First-principles data

a-Si₀.₈₉Al₀.₁₁O₁.₉₄₅ by r²SCAN with HSE06's shift (remark: a learned potential made the glass) => calculated Tauc gap 7.44 eV, optical constant n at 633 nm 1.477
amorphous Si65Ca26Al9 oxynitride with 44% N by r²SCAN+rVV10 (remark: a learned potential made the glass) => density 2.872 g/cm^3, elastic modulus (E) 121 GPa, mean coordination of the cations 4.61, mean bond distance 1.979 angstrom, ΔE_form -2.24 eV atom⁻¹
a-As₂₇Ge₁₈Se₇.₉Si₁₁Te₃₆.₁ by a learned potential => density 4.730 g/cm^3, number density (ρN) 32.12 atoms/nm³, average coordination number 2.887
amorphous Y86Zr14 oxynitride with 29% N by r²SCAN+rVV10 (remark: a learned potential made the glass) => density 5.129 g/cm^3, elastic modulus (E) 114 GPa, mean coordination of the cations 5.68, mean bond distance 2.281 angstrom, ΔE_form -3.12 eV atom⁻¹
a-Hf₀.₄Si₀.₃₄Al₀.₂₆OxNy (N/(N+O) = 0.5) by r²SCAN+rVV10 (remark: a learned potential made the glass) => density 6.178 g/cm^3, elastic modulus (E) 166 GPa, mean coordination of the cations 4.86, mean bond distance 1.955 angstrom, ΔE_form -2.31 eV atom⁻¹
amorphous Zn69W17Ga14 oxide by r²SCAN+rVV10 (remark: a learned potential made the glass) => density 5.878 g/cm^3, elastic modulus (E) 72.2 GPa, mean coordination of the cations 4.43, mean bond distance 1.948 angstrom, ΔE_form -1.82 eV atom⁻¹
amorphous In74Ge10Si9Zr7 oxide by r²SCAN with HSE06's shift (remark: a learned potential made the glass) => optical constant n at 633 nm 2.028
a-In₀.₉₄Sn₀.₀₆O₁.₅₃ by r2SCAN meta-GGA (remark: a learned potential made the glass) => static relative permittivity 17.3
a-Zn₀.₄₅In₀.₂₁Sn₀.₁₈W₀.₁₆O₁.₆₀₅ by r2SCAN meta-GGA (remark: a learned potential made the glass) => static relative permittivity 16.5
amorphous Sn55Ga19Si18Al8 oxide by r²SCAN+rVV10 (remark: a learned potential made the glass) => density 5.258 g/cm^3, elastic modulus (E) 102 GPa, mean coordination of the cations 5.13, mean bond distance 1.955 angstrom, ΔE_form -2.08 eV atom⁻¹
amorphous Al58Sr22Hf20 oxide by r²SCAN with HSE06's shift (remark: a learned potential made the glass) => calculated Tauc gap 5.77 eV, optical constant n at 633 nm 1.767
a-Hf₀.₅₁Zr₀.₂₉Y₀.₁₂Ti₀.₀₈O₁.₉₄ by r²SCAN with HSE06's shift (remark: a learned potential made the glass) => calculated Tauc gap 4.53 eV, optical constant n at 633 nm 2.126
amorphous Ta31Hf28Ti21Ge20 oxide by r²SCAN with HSE06's shift (remark: a learned potential made the glass) => calculated Tauc gap 4.48 eV, optical constant n at 633 nm 2.055
a-Hf₀.₈₁Ba₀.₁₄Al₀.₀₅OxNy (N/(N+O) = 0.15) by r2SCAN meta-GGA (remark: a learned potential made the glass) => static relative permittivity 18.6
Sn-W-Ga-O glass (cation ratio Sn:W:Ga = 65:20:15) by r²SCAN+rVV10 (remark: a learned potential made the glass) => density 6.427 g/cm^3, elastic modulus (E) 102 GPa, mean coordination of the cations 5.61, mean bond distance 2.006 angstrom, ΔE_form -1.87 eV atom⁻¹
amorphous Ti52Ba25Zr15Si8 oxide by r²SCAN+rVV10 (remark: a learned potential made the glass) => density 4.503 g/cm^3, elastic modulus (E) 86.8 GPa, mean coordination of the cations 6.24, mean bond distance 2.257 angstrom, ΔE_form -3.39 eV atom⁻¹
a-Ga₀.₃₆Zn₀.₂₅Sn₀.₂₁In₀.₁₈O₁.₄₈ by r2SCAN meta-GGA (remark: a learned potential made the glass) => static relative permittivity 14.8
a-In₀.₅Sn₀.₄₃Ga₀.₀₇O₁.₇₁₅ by r2SCAN meta-GGA (remark: a learned potential made the glass) => static relative permittivity 14.3
amorphous Si71P15Mg14 oxide by r2SCAN meta-GGA (remark: a learned potential made the glass) => static relative permittivity 4.64
a-Si₀.₇₆B₀.₂₄OxNy (N/(N+O) = 0.12) by r²SCAN+rVV10 (remark: a learned potential made the glass) => density 2.182 g/cm^3, elastic modulus (E) 68.6 GPa, mean coordination of the cations 3.74, mean bond distance 1.591 angstrom, ΔE_form -2.59 eV atom⁻¹
a-Hf₀.₃₈Zr₀.₂₄Ta₀.₂₁Nb₀.₁₇O₂.₁₉ by r²SCAN with HSE06's shift (remark: a learned potential made the glass) => calculated Tauc gap 4.50 eV, optical constant n at 633 nm 2.161
a-Y₀.₃Ta₀.₂₆Ti₀.₂₆Al₀.₁₈O₁.₈₉ by r²SCAN with HSE06's shift (remark: a learned potential made the glass) => calculated Tauc gap 4.44 eV, optical constant n at 633 nm 2.071
amorphous Fe46Ni27B20Ga7 by r2SCAN meta-GGA (remark: a learned potential made the glass) => density 7.697 g/cm^3, average coordination number 12.0, mean bond distance 2.447 angstrom, ΔE_form -0.0399 eV atom⁻¹
a-Ge₂₂In₆Se₇₂ by r2SCAN meta-GGA (remark: a learned potential made the glass) => static relative permittivity 9.22